formula, case, theory, remark, result
a-In-Ga-O (cation ratio In:Ga = 2:1), "Ga atom (neighbours O at 1.80, 1.84, 1.86 and 1.94 Å; nearest metal In at 3.11 Å; 3.66 Å from the defect) at an O vacancy (charge +2; the missing O was bonded to 4 In; nearest metals In at 1.8 Å, In at 2.3 Å, In at 2.5 Å, In at 2.8 Å and Ga at 3.5 Å)", HSE06 on r2SCAN geometries, such values missed their lab check; a learned potential made the glass; includes a lasting rearrangement of the glass, ⁷¹Ga QCC (C_Q) -21.0 MHz; quadrupolar asymmetry parameter η_Q 0.82
"In-Ga-Zn oxide (amorphous, 1:2:1 metal atomic ratio)", "Ga atom (bonded to 4 O; 3.16 Å from the defect) at an O vacancy (charge +2; the missing O was bonded to 1 In and 2 Ga; nearest metals In at 2.4 Å, Ga at 2.4 Å, Zn at 2.7 Å, Zn at 2.8 Å and Zn at 3.0 Å)", HSE06 on r2SCAN geometries, "such values missed their lab check; a learned potential made the glass; the sign means little, as η is near 1", ⁷¹Ga QCC (C_Q) -10.7 MHz
a-In-Ga-O (cation ratio In:Ga = 1:5), "Ga atom (bonded to 4 O at 1.81 to 1.88 Å), undefected host, quenched structure no. 7", r²SCAN, "such values missed their lab check; a learned potential made the glass; the sign means little, as η is near 1", ⁷¹Ga QCC (C_Q) -16.9 MHz; quadrupolar asymmetry parameter η_Q 0.98
a-Ga-Zn-O (cation ratio Ga:Zn = 2:1), "Ga atom (bonded to 4 O; 2.99 Å from the defect) at an O vacancy (charge +2; the missing O was bonded to 2 Ga and 1 Zn; nearest metals Zn at 1.9 Å, Ga at 1.9 Å, Ga at 3.0 Å, Zn at 3.3 Å and Ga at 3.5 Å)", HSE06 on r2SCAN geometries, such values missed their lab check; a learned potential made the glass, ⁷¹Ga QCC (C_Q) 17.0 MHz
a-Ga-Zn-O (cation ratio Ga:Zn = 1:1), "Ga atom (bonded to 4 O; 2.06 Å from the defect) at an O vacancy (charge 0; the missing O was bonded to 3 Ga; nearest metals Ga at 1.5 Å, Ga at 1.9 Å, Ga at 2.1 Å, Zn at 3.2 Å and Zn at 3.6 Å)", LAK on r2SCAN geometries, such values missed their lab check; a learned potential made the glass; includes a lasting rearrangement of the glass, ⁷¹Ga QCC (C_Q) -13.8 MHz
"In-Ga-Zn oxide (amorphous, 2:3:1 metal atomic ratio)", "Ga atom (bonded to 4 O at 1.82 to 1.87 Å), undefected host, quenched structure no. 3", r²SCAN, such values missed their lab check; a learned potential made the glass, ⁷¹Ga QCC (C_Q) -7.2 MHz; quadrupolar asymmetry parameter η_Q 0.81
a-Ga-Zn-O (cation ratio Ga:Zn = 5:1), "Ga atom (bonded to 5 O; to 4 O without the defect; 3.70 Å from the defect) at an O vacancy (charge +2; the missing O was bonded to 2 Ga and 1 Zn; nearest metals Zn at 2.2 Å, Ga at 2.4 Å, Ga at 2.9 Å, Zn at 3.3 Å and Ga at 3.3 Å)", r²SCAN, such values missed their lab check; a learned potential made the glass; includes a lasting rearrangement of the glass, ⁷¹Ga QCC (C_Q) 11.5 MHz; quadrupolar asymmetry parameter η_Q 0.76
amorphous In-Ga-Zn oxide (In:Ga:Zn = 1:4:1), "Ga atom (bonded to 4 O; 3.17 Å from the defect) at interstitial H (charge +1; as a hydroxyl; nearest metals Ga at 2.3 Å, Ga at 2.6 Å, In at 2.7 Å, Zn at 3.0 Å and Ga at 3.2 Å)", r²SCAN, such values missed their lab check; a learned potential made the glass, ⁷¹Ga QCC (C_Q) -17.3 MHz; quadrupolar asymmetry parameter η_Q 0.83